Calculated properties

Calculations on RaPo in Fm-3m with r2SCAN+SOC yield a valence split off energy of 2.51 eV, a valence spin splitting of 0.00 meV, a valence spin splitting coefficient α of 0.00 eV Å, a conduction spin splitting of 0.00 meV and a conduction spin splitting coefficient α of 0.00 eV Å.